Computed values

* Na2SiH6 (Fm-3m): DFT-r2SCAN magnetic moment 0.00 Bohr magnetons per atom